First-principles data

formula & symmetry & case & experimental value & functional & computed E$_g$ [eV] \\
\hline
tetragonal Sr$_2$BiF$_2$ & I4/mmm & (101) surface plane, 15.5 Å thin film & - & hybrid DFT (HSE06) & 0.00 \\
tetragonal Sr$_2$TeH$_2$ & I4/mmm & (100) surface plane, 8.2 Å thin film & - & DFT-PBEsol & 0.60 \\
Ti3Ru & Fm-3m & (110) surface, 11.0 Å film & - & DFT-PBEsol & 0.00 \\
tetragonal In$_2$BiSb & P4mm & - & - & rVV10 & 0.00 \\
orthorhombic HfZrW$_2$Ag$_2$ & Imma & - & - & r²SCAN+SOC & 0.00 \\
ZrS2 & P21/m & (100) surface, 14.4 Å film & bulk ZrS2 (P-3m1): band gap = 1.7 eV & HISS & 2.37 \\
tetragonal BeCd$_3$Te$_4$ & I-42m & - & - & HSEsol & 1.88 \\
orthorhombic Ba$_3$Pd$_2$Ga$_2$ & Immm & (100) surface plane, 8.7 Å thin film & - & vdW-DF-cx & 0.00 \\
orthorhombic InGa$_4$PAs$_4$ & Imm2 & (010) surface plane, 8.1 Å thin film & - & hybrid DFT (HSE06) & 1.61 \\
Sc3Cu & Pnma & (100) surface, 9.2 Å film & - & HISS & 0.00 \\
BaPdSn3 & - & (100) film, about 10 Å thick, with Ni for the outermost Pd & - & hybrid DFT (HSE06) & 0.00 \\
tetragonal Zr$_2$NbRh & P4/mmm & (110) surface plane, 9.3 Å thin film & - & hybrid DFT (HSE06) & 0.00 \\